Computed values

Calculations on Ti5Al2C3 (R-3m) (+1% uniaxial strain along [11-20]) with PET-OMAD-S (machine-learned potential) yield a strain-induced change in total energy of 1.048 meV per atom and an applied uniaxial stress (σ > 0 for tension) of 2.600 GPa.

Calculations on monoclinic ordered Zr₀.₅Hf₀.₅SeTe (P2/m, #10) ([100] axis strained uniaxially by +3%) with rev-vdW-DF2 yield a strain-induced change in total energy of 2.411 meV per atom and an applied uniaxial stress (σ > 0 for tension) of 0.836 GPa.

With PET-OMat-S (machine-learned potential), we obtain for rhombohedral MgRu₄Ti₃ (R-3m, #166) ((0001) plane strained biaxially by -1%) a strain-induced change in total energy of 2.501 meV per atom and a half-trace of the in-plane stress tensor (compression negative) of -2.782 GPa.

With CHGNet 0.3.0 (machine-learned potential), we obtain for D023 MnPd3 (I4/mmm) (-2% biaxial strain in the (100) plane) a strain-induced change in total energy of 2.452 meV per atom and a half-trace of the in-plane stress tensor (compression negative) of -1.264 GPa.

With GGA-PBEsol, we obtain for orthorhombic ordered NiGe₀.₅Si₀.₅ (Pmc2₁, #26) ([100] axis strained uniaxially by +0.8%) a strain-induced change in total energy of 0.282 meV per atom and an applied uniaxial stress (σ > 0 for tension) of 0.677 GPa.

Calculations on monoclinic ordered GaI₀.₅Br₀.₅ (C2/m, #12) ((001) plane strained biaxially by -0.8%) with PET-MAD-S 1.6+D3(BJ) (machine-learned potential) yield a strain-induced change in total energy of 0.691 meV per atom and a half-trace of the in-plane stress tensor (compression negative) of -0.414 GPa.

Calculations on double perovskite La₂NaO₆Ta (under +3% shear between [010] and [001]) with PET-OMat-S (machine-learned potential) yield a strain-induced change in total energy of 2.326 meV per atom and a τ_shear of 1.749 GPa.

With r²SCAN, we obtain for tetragonal ordered SnS₀.₂Se₀.₆Te₀.₂ (I4mm, #107) ([001] axis strained by +2%, remaining dimensions unchanged) a strain-induced change in total energy of 2.218 meV per atom and an applied uniaxial stress (σ > 0 for tension) of 1.227 GPa.